Computed values

When an In atom (bonded to 5 O; 3.04 Å from the defect) at interstitial H (charge +1; as a hydroxyl; nearest metals Ga at 2.4 Å, In at 2.5 Å, In at 2.7 Å, In at 2.9 Å and In at 3.0 Å) in amorphous InGaZnO4 is calculated with DFT (r2SCAN) (remark: not checked against measurements; a learned potential made the glass; without the cell's charged background, about 0.2 eV higher per unit of positive charge; with the core hole its sign may differ), the In 1s binding energy shift in the initial-state approximation, relative to the In mean in the pristine film is 0.04 eV and the initial-state In 1s core-level binding energy shift relative to the same atom in the defect-free structure is 0.03 eV.